Simulation summary

* atomic Cl adsorbed on Si(111), with one OH on each top Si atom, surface coverage 0.87 /nm²: r2SCAN+rVV10 (remark: a self-trapped state could be lower; the gap nearly closes, so it's sensitive to the cell and method; an idealized termination) vacuum level shift on adsorption 1.56 eV, magnitude of the adsorbate's Hirshfeld spin moment 0.00 μB